First-principles data

- Cd3SnAs2Te2 [Pmc21]: DFT (PBEsol) mean atomic volume 30.9 A^3/atom
- sodium orthogermanate (Na4GeO4) [P-1, triclinic]: DFT (r2SCAN) formation energy -1.87 eV atom⁻¹